Calculated properties

HISS gives La on Hf's site next to interstitial H in monoclinic HfO2 (space group P21/c) (net spin 1 μB at charge -1 and 0 μB at charge -2, in a metastable form at charge -1) (remark: one charge is never the lowest (negative U); such values missed their lab check) a 0 K emission peak width (FWHM) for capture of a CBM electron by the -1 charge state of 0.58 eV. DFT (r2SCAN) predicts that substitutional Re on the Si site (Re_Si) in beta-Si3N4 (total magnetization (μB): 0 for q = -1, 1 for q = -2, metastable minimum for q = -1) (remark: one charge is never the lowest (negative U); such values missed their lab check) has a 0 K emission peak width (FWHM) for capture of a CBM electron by the -1 charge state of 0.49 eV and a free-to-bound emission linewidth at 0 K (hole capture in charge state -2) of 0.50 eV.